Formula & Space group & Case & Method & Remark & Result \\
\hline
a-N57.14Si42.86 & - & C interstitial, mean over sites & HSE06 & this method failed its lab check in oxides; a learned potential made the glass & (+2/+1) defect level above the top of the valence band 1.15 eV; (+2/+1) defect level below the bottom of the conduction band 3.06 eV; (+1/0) defect level above the top of the valence band 1.32 eV; (+1/0) defect level below the bottom of the conduction band 2.89 eV; (0/−1) defect level above the top of the valence band 2.75 eV; (0/−1) defect level below the bottom of the conduction band 1.46 eV \\
Ba2MgSi2O7 & C2/c & vacant O site, site 8f at 0.2 0.16 0.77 & DD-RSH-CAM & - & (+2/0) defect level above the top of the valence band 4.90 eV; (+2/0) defect level below the bottom of the conduction band 3.56 eV; (0/−1) defect level below the bottom of the conduction band 0.22 eV; (−1/−2) defect level below the bottom of the conduction band 0.19 eV \\
Be2SnSiAs4 & I-4 & vacant Be site, site 2c at 0 0.5 0.25 & HSE06 & further charges may be stable & (+2/0) defect level above the top of the valence band 0.07 eV; (+2/0) defect level below the bottom of the conduction band 1.24 eV; (0/−1) defect level above the top of the valence band 0.29 eV; (0/−1) defect level below the bottom of the conduction band 1.03 eV; (−1/−2) defect level above the top of the valence band 0.47 eV; (−1/−2) defect level below the bottom of the conduction band 0.84 eV \\
γ-Y2Si2O7 & - & native O interstitial & r2SCAN with HSE06 band edges & - & (+2/+1) defect level above the top of the valence band 0.89 eV \\
Ag3NbSe2S2 & Cmm2 & Ag-on-Nb antisite defect & HSE06 & further charges may be stable & (+1/0) defect level above the top of the valence band 0.12 eV \\
marcasite FeS2 & Pnnm & Cl on S's site & HSE06 & - & (+1/0) defect level above the top of the valence band 0.89 eV; (+1/0) defect level below the bottom of the conduction band 1.34 eV; (0/−1) defect level above the top of the valence band 1.97 eV; (0/−1) defect level below the bottom of the conduction band 0.26 eV \\
GaAl2N3 & Cm & interstitial N & r2SCAN with HSE06 band edges & further charges may be stable & (+3/+2) defect level above the top of the valence band 0.47 eV; (+2/+1) defect level above the top of the valence band 0.63 eV \\
Ba3InSe4Br & I4/mcm & vanadium replacing In & DD-RSH-CAM & - & (+2/+1) defect level above the top of the valence band 0.11 eV; (+2/+1) defect level below the bottom of the conduction band 3.62 eV; (+1/0) defect level above the top of the valence band 0.56 eV; (0/−1) defect level below the bottom of the conduction band 1.21 eV \\